DFT results

corundum (Al2O3), Fe interstitial, charge +1, 3 unpaired electrons, no free-carrier scattering, averaged over directions / r2SCAN + T-matrix and Boltzmann transport (remark: this method missed its lab check on dopants that give free carriers; the defect's scattering is probably a little low; leaves out scattering by the defect's spin or reorientation) / defect concentration nd that lowers κL by 10% at 300 K 2.2e+19 cm^-3 / defect concentration nd that lowers κL by 50% at 300 K 3.4e+20 cm^-3
zinc-blende ZnSe, Ge-on-Zn substitution, neutral / HSE06 (partly with r2SCAN force constants) + T-matrix and Boltzmann transport (remark: the same calculation in r2SCAN missed its lab check; from a small supercell, whose images affect the defect strongly) / defect concentration nd that lowers κL by 10% at 300 K 6e+18 cm^-3 / defect concentration nd that lowers κL by 50% at 300 K 1.6e+20 cm^-3
3C-SiC (space group F-43m, cubic), Li-on-C substitution, charge +1, 2 unpaired electrons, Li relaxed off the site, like an interstitial beside a vacancy, no free-carrier scattering / HSE06 (partly with r2SCAN force constants) + T-matrix and Boltzmann transport (remark: the same calculation in r2SCAN missed its lab check on dopants that give free carriers; the defect's scattering is probably a little low; leaves out scattering by the defect's spin or reorientation; may not be converged in the phonon mesh; from a small supercell, whose images affect the defect strongly; rough, as a distortion around the defect is nearly unstable) / defect concentration nd that lowers κL by 10% at 300 K 4.9e+17 cm^-3 / defect concentration nd that lowers κL by 50% at 300 K 1.1e+19 cm^-3
zinc-blende ZnTe, P-on-Zn substitution, charge +1, no free-carrier scattering / HSE06 (partly with r2SCAN force constants) + T-matrix and Boltzmann transport (remark: the same calculation in r2SCAN missed its lab check on dopants that give free carriers; the defect's scattering is probably a little low; from a small supercell, whose images affect the defect strongly) / defect concentration nd that lowers κL by 10% at 300 K 7.3e+17 cm^-3 / defect concentration nd that lowers κL by 50% at 300 K 3e+19 cm^-3
c-In2O3, Au-on-In substitution, S6-symmetric In site, neutral / r2SCAN + T-matrix and Boltzmann transport (remark: this method missed its lab check) / defect concentration nd that lowers κL by 10% at 300 K 7.5e+19 cm^-3
2H-AlN, Pd-on-Al substitution, charge -3, no free-carrier scattering, averaged over directions / PBEsol (partly with r2SCAN force constants) + T-matrix and Boltzmann transport (remark: the same calculation in r2SCAN missed its lab check on dopants that give free carriers; the defect's scattering is probably a little low; from a small supercell, whose images affect the defect strongly; rough, as an atom is too loosely held to be harmonic) / defect concentration nd that lowers κL by 10% at 300 K 2.9e+18 cm^-3 / defect concentration nd that lowers κL by 50% at 300 K 3.7e+19 cm^-3
beta-Ga2O3 (space group C2/m), Gd on Ga's site, octahedral Ga site, neutral, averaged over directions / PBEsol (partly with r2SCAN force constants) + T-matrix and Boltzmann transport (remark: the same calculation in r2SCAN missed its lab check) / defect concentration nd that lowers κL by 10% at 300 K 1.8e+19 cm^-3 / defect concentration nd that lowers κL by 50% at 300 K 4.3e+20 cm^-3